PdPu2N2 (space group I4/mmm) was studied in r²SCAN, where its magnetic moment per atom equals 0.0 Bohr magnetons per atom.
Within r²SCAN+rVV10, Cs3AcO3 (space group Imma) is found to have an average Bader volume per Cs atom of 36.3 Å^3, an average Bader volume per Ac atom of 25.6 Å^3 and an average Bader volume per O atom of 18.3 Å^3.
Within r²SCAN, Ta2Pd8Al (space group Immm) is found to have an average QTAIM charge of Ta of 1.60 e, an average QTAIM charge of Pd of -0.65 e and an average QTAIM charge of Al of 1.97 e.
Ti3IrC (space group Imma) was studied in r²SCAN, where its avg. Im ε_inter for λ from 800 to 2500 nm equals 28.
Within r²SCAN, Ta6Rh5Pt (space group Immm) is found to have a heat of formation of -0.5 eV atom⁻¹.
Within r²SCAN+rVV10, C4H5LiO2 (space group C2/c) is found to have an electron effective mass at 12° from [101] of 3.7 m₀, a me* along b of 6.6 m₀ and a me* at 22° from c of 24 m₀.
Within r²SCAN, CaPt4Ge12 (space group Im-3) is found to have a B0 of 113 GPa.
NbSbSe4 (space group C2/m) was studied in r²SCAN+rVV10, where its cell volume per atom equals 25 Å³/atom.